We ran PBEsol on MoInF6 (Fm-3m) and found that its atomic volume is 17 Å3/atom.
When 1T'-TaTe2 (C2/m) (-1.5% biaxial strain in the (100) plane) is calculated with r2SCAN+D3(BJ), the N(E) within ~0.2 eV of E_F is 0.347 states/eV per atom, the strain energy E_s is 2.785 meV atom⁻¹ and the ⟨σ_∥⟩ (tension positive) is -1.145 GPa.
When CsSbH (C2/m) is calculated with r2SCAN50, the calculated electronic band gap is 2.9 eV.
When Hg2Zn3S2Te3 (R3m) (+1.5% uniaxial strain along [1-100]) is calculated with r²SCAN, the atomic volume is 28 Å3/atom.
We ran HSE06+BSE on Al4GeO4 (Cmc2_1) and found that its median energy of optical excitations is 6.501 eV.
We ran r²SCAN on Pt5Cu3 (R-3m) and found that its formation energy per atom is -0.2 eV atom⁻¹.
When VPt3Se6Te2 (P3m1) (+2% uniaxial strain along [11-20]) is calculated with sX-LDA, the max. atomic spin moment m_s is 2.182 Bohr magnetons.
We ran vdW-DF3-opt1 on Y3NiZn2Al3 (P-62m) (-2% uniaxial strain along [0001]) and found that its atomic volume is 19 Å3/atom.
We ran MACE-MPA-0 (machine-learned potential) on Ca4As2ClI (R3m) (R3m order with 20% unlike pairs) and found that its atomic volume is 31 Å3/atom.
When La2AsSe (Fmmm) is calculated with r²SCAN, the atomic volume is 29 Å3/atom.
We ran OFR2 on Ca3Ta2O3S4 (P6_3) and found that its formation energy per atom is -2.2 eV atom⁻¹.
We ran PBEsol+SOC on Mn4Ru8SbAs3 (Pm-3m) (-1.5% uniaxial strain along [001]) and found that its calculated electronic band gap is 0.0 eV.
When VMo2O8 (P-3m1) is calculated with SCAN, the magnetic moment per atom is 0.1 μB/atom.
We ran HSE06 on Sr8RuRhO12 (R-3) and found that its magnetic moment per atom is 0.1 μB/atom.
We ran Stillinger-Weber (force field) on Hg6S5Se (C222) and found that its modulus of rigidity (Hill average) is 23.17 GPa, its E_VRH is 62.17 GPa, its Poisson's ratio (Voigt–Reuss–Hill average) is 0.341, its longitudinal sound velocity v_l (polycrystalline) is 3.513 km/s, its polycrystalline shear wave velocity is 1.724 km/s and its Debye temperature derived from elastic moduli is 195.6 K.
We ran rVV10 on C2HCl5 (Pnma) (+2.4% uniaxial strain along [001], other dimensions held) and found that its calculated electronic band gap is 4.2 eV.